Crystal  Space group  Functional  Result
Rb2CuAmCl6  No. 12  r²SCAN+rVV10  density of states at the Fermi level 0.34 per eV per atom
Pt3AgB  No. 166  r2SCAN  platinum 5d density of states at the Fermi energy per eV per platinum atom 0.43; silver 4d density of states at the Fermi energy per eV per silver atom 0.11; boron 2p density of states at the Fermi energy per eV per boron atom 0.16